According to GGA-PBE, a thin film exposing the (101) face of NiCu (t_film ≈ 8 Å, surface ∥ parent {111}_cubic, outermost Cu → Ag) (remark: doubtful) has a mean density of states in a window of roughly ±0.2 eV centred on E_F of 1.220 states/eV per atom. According to r²SCAN, a (001) film of NbC (about 11 Å thick) has a mean density of states in a window of roughly ±0.2 eV centred on E_F of 0.349 states/eV per atom.